{"formula": "isolated slab of 6 cation layers cleaved from bulk rutile TiO2 (P42/mnm) along the (101) plane", "case": "2 by 1 cell, each surface having taken up 7 H2O for every 50 Å²", "xc": "r2SCAN+rVV10", "remark": "not checked against measurements; some molecules are loosely bound and turn easily; sensitive to the arrangement of H", "layer-resolved ECoN, cation layer 1 from the higher-E_vac surface": 5.5, "layer-resolved ECoN, cation layer 2 from the higher-E_vac surface": 5.9, "layer-resolved ECoN, cation layer 3 from the higher-E_vac surface": 6.0, "layer-resolved ECoN, cation layer 4 from the higher-E_vac surface": 5.9, "layer-resolved ECoN, cation layer 5 from the higher-E_vac surface": 6.0, "layer-resolved ECoN, cation layer 6 from the higher-E_vac surface": 5.6}
{"formula": "vacuum-separated HfO2 (101) slab containing 8 cation planes and constructed from the non-centrosymmetric orthorhombic structure (space group Pca2_1)", "case": "c-axis polarization, substitution of 2 F for one O on both sides of the slab (2 per side, cell area 36 Å²)", "xc": "r2SCAN+rVV10", "remark": "not checked against measurements; it may have no barrier to the lower form; only metastable", "effective coordination number (ECoN) of cation layer 1 from the positive polar face": 5.4, "effective coordination number (ECoN) of cation layer 2 from the positive polar face": 6.8, "effective coordination number (ECoN) of cation layer 3 from the positive polar face": 6.5, "effective coordination number (ECoN) of cation layer 4 from the positive polar face": 6.6, "effective coordination number (ECoN) of cation layer 5 from the positive polar face": 6.3, "effective coordination number (ECoN) of cation layer 6 from the positive polar face": 6.3}
{"formula": "isolated slab with 8 metal-atom layers built from bulk P21/c ZrO2 in the (-101) orientation", "case": "double-sided H2O adsorption, 3 per side per 35 Å² cell", "xc": "r2SCAN+rVV10", "remark": "not checked against measurements", "CN_eff (cation layer 1 from the surface, two-face average)": 6.5, "CN_eff (cation layer 2 from the surface, two-face average)": 6.5, "CN_eff (cation layer 3 from the surface, two-face average)": 6.6, "CN_eff (cation layer 4 from the surface, two-face average)": 6.7}
{"formula": "isolated slab with 6 metal-atom layers built from bulk P21/c Hf0.5Zr0.5O2 in the (100) orientation", "case": "layered Hf/Zr ordering, 2 adsorbed NH3 per face, 27 Å² surface cell", "xc": "r2SCAN+rVV10", "remark": "not checked against measurements", "CN_eff (cation layer 1 from the surface, two-face average)": 6.5, "CN_eff (cation layer 2 from the surface, two-face average)": 6.8, "CN_eff (cation layer 3 from the surface, two-face average)": 6.8}